Si0.5Ge0.5(100)-(2×1), with one H on each dimer atom, then modified (added HF: 1.6 per nm²), recoil ejection of SiF2 from the surface, kick along the outward normal to the group SiF2 as a whole, which has 1 Si-Si and 1 Si-Ge bonds to the surface and whose Si lies 1.45 Å below the highest atom, 1.22 nm² cell at 0 K, one trajectory after a recoil of 4.909 eV by r2SCAN molecular dynamics => mag. moment on the SiF₂ (atomic spheres, 14.8 fs) 0.00 μ_B, mag. moment on the SiF₂ (atomic spheres, 29.8 fs) 0.00 μ_B, mag. moment on the SiF₂ (atomic spheres, 52.3 fs) 0.00 μ_B, mag. moment on the SiF₂ (atomic spheres, 107.8 fs) 0.00 μ_B, mag. moment on the SiF₂ (atomic spheres, 236.8 fs) 0.01 μ_B, mag. moment on the SiF₂ (atomic spheres, 341.8 fs) 0.00 μ_B